DFT results

| Formula | Case | Theory | Remark | QTAIM charge of the attacked B center [e] | net Bader charge on the departing N [e] | QTAIM charge of the molecule's N atom [e] | Bader charge on the transferred H atom [e] |
|---|---|---|---|---|---|---|---|
| amorphous SiBCN containing 8 atomic percent hydrogen (modeled as Si28B24N54C8H10) | reaction B-N + NH3 → B-NH2 + H-N of one molecule with one B-N bond, at one 1.44 Å bond picked as typical, with the attacked B bonded to 2 N and 1 C, and the leaving N to 2 B and 1 Si at angles of 98° and 129° to the bond, in the product | r2SCAN+rVV10 | the glass is a bond-switching model; the attacked bond doesn't fully break | 2.15 | -1.94 | -1.55 | 0.41 |